First-principles data

compound, case, theory, remark, result
α-cristobalite SiO2(101) with 4.9 single silanols per nm², "C atom (bonded to 3 H and C; one of 6 alike) of intact adsorbed Ga(iPr)3, coverage 0.61 per nm²", r2SCAN ΔSCF on r2SCAN+rVV10 geometries, "its lab check passed, but had no case like this", "C 1s core ionization energy (relative to the vacuum level of the surface with no adsorbate, calibrated using one experimental peak) 289.38 eV"
"hydroxylated bixbyite In2O3(111), with 3.4 bridging OH per nm²", "C atom (in C2H6In; bonded to 3 H and In; C-In 2.14 Å) of the adsorbed product of the step O-H* + InMe3 → O-InMe2* + CH4, coverage 0.56 per nm²", HSE06 ΔSCF on r2SCAN+rVV10 geometries, "its lab check passed, but had no case like this; the product may have lower forms", "C 1s core ionization energy (relative to the vacuum level of the surface with no adsorbate, calibrated using one experimental peak) 287.93 eV"
"HfO2(001) (monoclinic, clean surface)", "C atom (in C4H10Al; bonded to 3 H and C; one of 2 alike) of reacted AlEt3 (split into C4H10Al (on Hf and O) and C2H5 (on Hf)), surface coverage 0.95 nm⁻²", r2SCAN ΔSCF on r2SCAN+rVV10 geometries, "its lab check passed, but had no case like this; the surface is metastable, as it has a lower form; other products may be lower", "C 1s core ionization energy (relative to the vacuum level of the surface with no adsorbate, calibrated using one experimental peak) 289.72 eV"
"Ge(100)-(2×1), with one H on each dimer atom", "C atom (in C6H18N3Ti; bonded to 3 H and N; one of 6 alike) of the adsorbed product of the step Ge-H* + Ti(NMe2)4 → Ge-Ti(NMe2)3* + HNMe2, coverage 0.78 per nm²", r2SCAN ΔSCF on r2SCAN+rVV10 geometries, "its lab check passed, but had no case like this; the product may have lower forms", "C 1s core ionization energy (relative to the vacuum level of the surface with no adsorbate, calibrated using one experimental peak) 290.88 eV"
bare Mo(110) surface, "C atom (bonded to H and 2 C, and to 2 Mo of the surface; one of 2 alike) of intact adsorbed RuCp2, surface coverage 0.89 nm⁻²", PBEsol ΔSCF on r2SCAN+rVV10 geometries, "its lab check passed, but had no case like this; partly dissociated, with a bond stretched by over 18%", "C 1s BE (vs. E_F, one-point calibration to experiment) 284.31 eV"
Si(111)–CH3 (one Si–CH3 bond on each surface Si), "surface C atom (bonded to 3 H, and to C of the adsorbate; 2.5 Å above the adsorbate-free surface's top heavy atom) beside reacted C2H4 (turned into C3H7 (with CH3 from the slab, on Si)), surface coverage 0.87 nm⁻²", PBEsol ΔSCF on r2SCAN+rVV10 geometries, other products may be lower, "C 1s core ionization energy (relative to the vacuum level of the surface with no adsorbate, calibrated using one experimental peak) 289.25 eV"
hydroxylated (0001) slab of wurtzite ZnO (bridging OH: 5.6 nm⁻²), "C atom (in C3H7O; bonded to 3 H and C; one of 2 alike) of reacted iPrOH (split into C3H7O (on Zn) and H (on O)), surface coverage 0.92 nm⁻²", PBEsol ΔSCF on r2SCAN+rVV10 geometries, the slab has an unscreened polarization field; the slab's own field lowers the top's lines by roughly 0.2 eV against the substrate's; other products may be lower, "C 1s core ionization energy (relative to the vacuum level of the surface with no adsorbate, calibrated using one experimental peak) 288.15 eV"
"hydroxylated monoclinic ZrO2(-111), with 4.5 bridging OH per nm²", "C atom (in C4H12N2Zr; bonded to 3 H and N; one of 4 alike) of the adsorbed product of the step O-H* + O-Zr(NMe2)3* → (O)2Zr(NMe2)2* + HNMe2 (earlier: Zr(NMe2)4 binds at O-H and loses NMe2 as HNMe2), coverage 0.75 per nm²", PBEsol ΔSCF on r2SCAN+rVV10 geometries, "its lab check passed, but had no case like this; the product may have lower forms", "C 1s core ionization energy (relative to the vacuum level of the surface with no adsorbate, calibrated using one experimental peak) 290.08 eV"
"bare NiSi(010), in the setting Pnma, whose b is the shortest axis", "C atom (bonded to N and 3 C) of intact adsorbed Ta(NtBu)(NEt2)3, coverage 0.44 per nm²", r2SCAN ΔSCF on r2SCAN+rVV10 geometries, "its lab check passed, but had no case like this; the thin slab distorts; the surface is metastable, as it has a lower form; the hole is probably overscreened in this small cell; a charge-transfer final state, so the main line may lie higher", "C 1s BE (vs. E_F, one-point calibration to experiment) 286.61 eV"